rhombohedral Sb2Te3 in R-3m, As on Te's site, site 6c at 0 0 0.21, in the growth that favours it most / r2SCAN+rVV10 with HSE06 band edges / defect formation energy of the 0 charge state for E$_{F}$ at the valence band edge 0.21 eV / defect formation energy of the -1 charge state for E$_{F}$ at the valence band edge 0.21 eV
cotunnite HfO$_{2}$ in Pnma, Ta on the Hf site (Ta$_{\mathrm{Hf}}$) / r2SCAN with HSE06 band edges / zero-phonon line energy E$_{ZPL}$ for capture of a hole by the defect with charge 0 4.18 eV / relaxation energy for hole capture in charge state 0 0.85 eV / average phonon energy for hole capture in charge state 0 63 meV / lower limit on the Huang–Rhys factor for hole capture by a center of charge 0 13.6 / classical activation energy for non-radiative capture of a hole by the defect with charge 0 3.25 eV / peak photon energy emitted if hole capture by the 0 charge state is radiative 3.33 eV